Calculated properties

Task: estimate the r²SCAN, with independent particles result for CaIn5O8 (F-43m).
Answer: film extinction coefficient at 365 nm 0.09 and real part of the film's complex refractive index at 365 nm 1.90

Task: estimate the r²SCAN, with independent particles result for HfS (Fm-3m).
Answer: film extinction coefficient at 365 nm 2.35 and real part of the film's complex refractive index at 365 nm 0.53

Task: estimate the r²SCAN with the gap of HSE06, with independent particles result for Y3RuO6 (R-3).
Answer: film extinction coefficient at 365 nm 0.02 and real part of the film's complex refractive index at 365 nm 2.22

Task: estimate the r²SCAN, with independent particles result for Ba4BiO6 (R-3c).
Answer: film extinction coefficient at 365 nm 0.14 and real part of the film's complex refractive index at 365 nm 2.29